Calculated properties

NiZn2Al6 (P-62m), (10-10) facet, 17.9 Å film / PBEsol / E_vac − EF: 4.49 eV
HfTaSi, (001) film, about 7 Å thick (on the ordered crystal's own axes), with Nb for the outermost Hf / LDA / E_vac − EF: 4.14 eV
SnSi3C2Ge2 (P3m1), (11-20) facet, 5.4 Å film / r2SCAN / E_vac − EF: 4.82 eV
Y5SbBi4 (Immm), (100) facet, 8.8 Å film / PBEsol / E_vac − EF: 3.89 eV